First-principles data

[r2SCAN meta-GGA] BiCa in No. 194: Bi EFG V_zz = 97.47 10²¹ V/m², η_Q(Bi) = 0.00, ν_NQR of the highest-frequency ²⁰⁹Bi line = 165.8 MHz